At the r2SCAN+rVV10 level, tetragonal (P42/nmc) ZrO2 with Ce on 12.5% of the cation sites (clamped to the polar phase's (111) plane at +2% biaxial strain, in its own lowest orientation, one quasi-random Zr28Ce4O64 cell) (remark: the tetragonal cell is distorted, and is tetragonal only on average) shows an effective coordination number of Ce of 7.3, a mean bond length of Ce of 2.303 Å, an effective coordination number of Zr of 6.3, a mean bond length of Zr of 2.147 Å, an effective coordination number of O of 3.2 and a mean bond length of O of 2.163 Å.

At the r2SCAN+rVV10 level, tetragonal ZrO2:Ce (P42/nmc, Ce at 6.25% of cations) (Zr30Ce2O64 SQS supercell, one configuration, matched to the polar phase's (001) plane at +1% biaxial strain, own lowest-energy orientation) shows an effective coordination number of Ce of 7.3, a mean bond length of Ce of 2.300 Å, an effective coordination number of Zr of 6.1, a mean bond length of Zr of 2.146 Å, an effective coordination number of O of 3.1 and a mean bond length of O of 2.154 Å.